Task: estimate the r²SCAN result for Sr8InAl2 in Immm.
Answer: volume per atom 39 Å3/atom